DFT results

[r²SCAN] hexagonal HgAs2O6 in P6_3/mcm: total magnetic moment per atom = 0.00 Bohr magnetons per atom